DFT-r2SCAN run on orthorhombic MgPt₃Cu₂ (Cmmm) finished: worst-axis ρ0λ = 15.1 ×10⁻¹⁶ Ω m²
DFT-r2SCAN run on Mn2Fe4Ge2C (Fmmm) finished: worst-axis ρ0λ = 26.8 ×10⁻¹⁶ Ω m²
r²SCAN+rVV10 run on Ca2PtAl (R3m) finished: worst-axis ρ0λ = 18.3 ×10⁻¹⁶ Ω m²
DFT-r2SCAN run on monoclinic Y₂Zr₃Si₄ (P2₁/c) finished: worst-axis ρ0λ = 31.5 ×10⁻¹⁶ Ω m²
DFT-r2SCAN run on ZrTi3Sb2As2 (P3m1) finished: worst-axis ρ0λ = 49.5 ×10⁻¹⁶ Ω m²
DFT-r2SCAN run on monoclinic La₄InGe (P2₁/m) finished: worst-axis ρ0λ = 55.6 ×10⁻¹⁶ Ω m², transport spin polarization = 7 %
DFT-r2SCAN run on rhombohedral Zr₂Rh₃In₂ (R3̄m) finished: worst-axis ρ0λ = 27.6 ×10⁻¹⁶ Ω m²
DFT-r2SCAN run on CaYNi2P2 (P-3m1) finished: worst-axis ρ0λ = 747 ×10⁻¹⁶ Ω m²
DFT-r2SCAN run on tetragonal Mg₂Ir₃PdSi₄ (P4̄m2) finished: worst-axis ρ0λ = 32.5 ×10⁻¹⁶ Ω m²
DFT-r2SCAN run on monoclinic VRu (P2/m) finished: worst-axis ρ0λ = 28.1 ×10⁻¹⁶ Ω m²
DFT-r2SCAN run on YMn6Si6 (P6/mmm) finished: worst-axis ρ0λ = 99.7 ×10⁻¹⁶ Ω m²
r²SCAN+rVV10 run on orthorhombic CaZnSb₂ (Pnma) finished: worst-axis ρ0λ = 304 ×10⁻¹⁶ Ω m²